CAM-B3LYP predicts that Cd2Be2S3Se (Amm2) (at 2.5 GPa) has a theoretical band gap of 5.4 eV.